Calculated properties

O vacancy with added N near the amorphous Al2O3/amorphous InGa3Zn2O8 interface, depth in a-InGa3Zn2O8 = 1.1 Å, relative to interface 1; HISS (remark: one site in one model; shallow levels aren't counted; includes a wider rearrangement of the stack; its depth differs with its charge); stable charge with the Fermi level at the VBM of amorphous InGa3Zn2O8: 4 e; stable charge with the Fermi level at the CBM of amorphous InGa3Zn2O8: -1 e
an O vacancy with added N near the interface of amorphous HfO2 on amorphous InGa3Zn2O8, 1.0 Å into the amorphous HfO2 from interface 1; DFT-r2SCAN (remark: one site in one model; shallow levels aren't counted; includes a wider rearrangement of the stack); stable charge with the Fermi level at the VBM of amorphous InGa3Zn2O8: 4 e; stable charge with the Fermi level at the CBM of amorphous InGa3Zn2O8: -1 e